Calculations on BH3 adsorbed on hydroxylated anatase TiO2(001), with 4.7 terminal OH per nm² (coverage 0.78 per nm², reacted: split into BH (on O) and H2 (unbound), 2 B-H bonds opened and 1 H-H bond formed) with RPBE-D3//r2SCAN+rVV10 (remark: not checked against measurements; electrons probably enter the slab's conduction band, so it's sensitive to the cell and method; the real surface's reconstruction is left out; counts from the monomer, though the vapour can be largely dimers; other products may be lower) yield a ΔE_ads, reactive, from the gas phase (exothermic < 0) of -1.35 eV.
With ωB97M-V//r2SCAN+rVV10, we obtain for BCl₃ on amorphous SiO₂ with 2.1 trimethylsiloxy (OSiMe3) and 2.1 OH groups per nm² (coverage 0.69 per nm², reacted: split into BCH3Cl2 (with CH3 from the surface, unbound) and Cl (on Si), 1 B-Cl bond opened) (remark: not checked against measurements; one small patch, and a learned potential made the glass; the surface is metastable, as it has a lower form; other products may be lower) a ΔE_ads, reactive, from the gas phase (exothermic < 0) of -1.03 eV.
Calculations on trisilylamine adsorbed on bare Si0.5Ge0.5(100), with buckled dimers (p(2×2)) (coverage 0.82 per nm², reacted: split into SiH3 (on Ge) and Si2NH6 (on Si), 1 Si-N bond opened) with ωB97M-V//r2SCAN+rVV10 (remark: the same calculation in r2SCAN+rVV10 missed its lab check; one random arrangement of the alloy; other products may be lower) yield a ΔE_ads, reactive, from the gas phase (exothermic < 0) of -2.29 eV.
Calculations on ZnEt2 adsorbed on bare AlN(10-10) (coverage 0.59 per nm², reacted: split into ZnC2H5 (on N) and C2H5 (on Al), 1 Zn-C bond opened) with HSE06-D3//r2SCAN+rVV10 (remark: not checked against measurements; other products may be lower) yield a ΔE_ads, reactive, from the gas phase (exothermic < 0) of -3.04 eV.
With rev-vdW-DF2//r2SCAN+rVV10, we obtain for SiHMe3 adsorbed on bare monoclinic ZrO2(-111) (coverage 0.75 per nm², reacted: split into SiC3H9 (on O) and H (on Zr), 1 Si-H bond opened) (remark: not checked against measurements; other products may be lower) a ΔE_ads, reactive, from the gas phase (exothermic < 0) of -1.15 eV.
With HSE06-D3//r2SCAN+rVV10, we obtain for SiCl4 adsorbed on hydroxylated wurtzite ZnO(0001), with 5.6 bridging OH per nm² (coverage 0.92 per nm², reacted: split into SiCl3 (on O) and Cl (on Zn), 1 Si-Cl bond opened) (remark: not checked against measurements; the slab has an unscreened polarization field; other products may be lower) a ΔE_ads, reactive, from the gas phase (exothermic < 0) of -3.79 eV.
With ωB97M-V//r2SCAN+rVV10, we obtain for SiCl₂ on an unpassivated Si(100) wafer surface, p(2×2) with buckled dimers (coverage 0.85 per nm², reacted: split into SiCl (on Si) and Cl (on Si), 1 Si-Cl bond opened) (remark: the same calculation in r2SCAN+rVV10 missed its lab check; other products may be lower) a ΔE_ads, reactive, from the gas phase (exothermic < 0) of -2.70 eV.
With r2SCAN+rVV10, we obtain for ZnEt2 adsorbed on fluorinated bixbyite In2O3(111), with 3.4 bridging F per nm² (coverage 0.56 per nm², reacted: split into ZnC2H5 (on F and O) and C2H5 (on O), 1 Zn-C bond opened) (remark: not checked against measurements; electrons probably enter the slab's conduction band, so it's sensitive to the cell and method; other products may be lower) a ΔE_ads, reactive, from the gas phase (exothermic < 0) of -1.45 eV.
With r2SCAN+rVV10, we obtain for SiH3(NMe2) adsorbed on bare β-Ga2O3(010) (coverage 0.73 per nm², reacted: split into SiC2H8N (on Ga and O) and H (on Ga), 1 Si-H bond opened) (remark: not checked against measurements; the surface is metastable, as it has a lower form; other products may be lower) a ΔE_ads, reactive, from the gas phase (exothermic < 0) of -3.80 eV.
With RPBE-D3//r2SCAN+rVV10, we obtain for SiH₃(NiPr₂) adsorbate on a bare m-HfO₂(-111) slab (coverage 0.76 per nm², reacted: split into SiC6H16N (on O) and H (on Hf), 1 Si-H bond opened) (remark: not checked against measurements; other products may be lower) a ΔE_ads, reactive, from the gas phase (exothermic < 0) of -1.46 eV.
Calculations on SiHMe3 adsorbed on amorphous Si3N4 with 4.3 NH2 and 4.3 NH per nm² (coverage 0.86 per nm², reacted: split into SiC3H9 (on N) and H (on Si), 1 Si-H bond opened) with HSE06-D3//r2SCAN+rVV10 (remark: not checked against measurements; one small patch, and a learned potential made the glass; the surface is metastable, as it has a lower form; other products may be lower) yield a ΔE_ads, reactive, from the gas phase (exothermic < 0) of -0.77 eV.
With rev-vdW-DF2, we obtain for SiPh(OMe)3 adsorbed on bare RuO2(110) (coverage 0.85 per nm², reacted: split into SiC8H11O2 (on O and Ru) and CH3O (on Ru), 1 Si-O bond opened) (remark: the same calculation in r2SCAN+rVV10 missed its lab check; other products may be lower) a ΔE_ads, reactive, from the gas phase (exothermic < 0) of -3.29 eV.
Calculations on atomic N adsorbed on hydroxylated rutile SnO2(110), with 4.7 terminal OH and 4.7 bridging OH per nm² (coverage 0.78 per nm², reacted: NO (with O from the surface, on Sn)) with RPBE-D3//r2SCAN+rVV10 (remark: not checked against measurements; depends on the slab's thickness; other products may be lower) yield a ΔE_ads, reactive, from the gas phase (exothermic < 0) of -1.94 eV.
With rev-vdW-DF2//r2SCAN+rVV10, we obtain for HCOOH-adsorbed hydroxylated bixbyite Y₂O₃ (111) surface, 3.1 bridging OH groups/nm² (coverage 0.52 per nm², reacted: split into CHO2 (on Y) and H (on O), 1 O-H bond opened) (remark: not checked against measurements; other products may be lower) a ΔE_ads, reactive, from the gas phase (exothermic < 0) of -2.47 eV.
With rev-vdW-DF2//r2SCAN+rVV10, we obtain for SiH₄ adsorbed on bare C(100)-(2×1), symmetric-dimer reconstruction (coverage 0.99 per nm², reacted: split into SiH3 (on C) and H (on C), 1 Si-H bond opened) (remark: the same calculation in r2SCAN+rVV10 missed its lab check; other products may be lower) a ΔE_ads, reactive, from the gas phase (exothermic < 0) of -3.74 eV.
With ωB97M-V//r2SCAN+rVV10, we obtain for MgCp2 adsorbed on bare amorphous InGaZnO4 (coverage 0.86 per nm², reacted: split into MgC5H5 (on O and Zn) and C5H5 (on In), 5 Mg-C bonds opened) (remark: not checked against measurements; one small patch, and a learned potential made the glass; other products may be lower) a ΔE_ads, reactive, from the gas phase (exothermic < 0) of -3.20 eV.
Calculations on OH on θ-TaN(0001) carrying a complete NH overlayer in the lattice sites of the next N layer (coverage 1.12 per nm², reacted: OH2 (with H from the surface, unbound)) with vdW-DF2 (remark: not checked against measurements; an idealized termination; other products may be lower) yield a ΔE_ads, reactive, from the gas phase (exothermic < 0) of -2.41 eV.
Calculations on W(CO)6 adsorbed on Ru(0001), with a quarter layer of O in hcp hollows (2×2) (coverage 0.99 per nm², reacted: split into WC5O5 (on Ru) and CO (on Ru), 1 W-C bond opened) with r2SCAN+rVV10 (remark: not checked against measurements; other products may be lower) yield a ΔE_ads, reactive, from the gas phase (exothermic < 0) of -3.44 eV.
Calculations on Si₂Cl₆ adsorbed on a bare NiSi(010) slab, Pnma convention with the shortest lattice constant along b (coverage 0.89 per nm², reacted: split into Si2Cl4 (on Ni and Si) and 2 × Cl (on Si), 2 Si-Cl bonds opened) with vdW-DF2 (remark: not checked against measurements; the thin slab distorts; the surface is metastable, as it has a lower form; other products may be lower) yield a ΔE_ads, reactive, from the gas phase (exothermic < 0) of -1.74 eV.
Calculations on AlCl3 adsorbed on Mo(110), with half a layer of O in threefold hollows (2×1) (coverage 0.89 per nm², reacted: split into AlCl2 (on O) and Cl (on Mo), 1 Al-Cl bond opened) with r2SCAN+rVV10 (remark: not checked against measurements; counts from the monomer, though the vapour can be largely dimers; other products may be lower) yield a ΔE_ads, reactive, from the gas phase (exothermic < 0) of -2.97 eV.
Calculations on Ta(NMe2)5 adsorbed on TiN(111), with a full layer of O in the places of the next N, and H on one O in three (coverage 0.62 per nm², reacted: TaC10H31N5 (with H from the surface, unbound)) with r2SCAN+rVV10 (remark: not checked against measurements; an idealized termination; other products may be lower) yield a ΔE_ads, reactive, from the gas phase (exothermic < 0) of -1.30 eV.
Calculations on acetic acid on clean Ta(110) (coverage 0.81 per nm², reacted: split into C2H3O (on Ta) and OH (on Ta), 1 C-O bond opened) with vdW-DF2 (remark: the same calculation in r2SCAN+rVV10 missed its lab check; other products may be lower) yield a ΔE_ads, reactive, from the gas phase (exothermic < 0) of -3.61 eV.
Calculations on Br2 adsorbed on bare Rh(111) (coverage 1.01 per nm², reacted: split into 2 × Br (on Rh), 1 Br-Br bond opened) with vdW-DF2 (remark: the same calculation in r2SCAN+rVV10 missed its lab check) yield a ΔE_ads, reactive, from the gas phase (exothermic < 0) of -3.48 eV.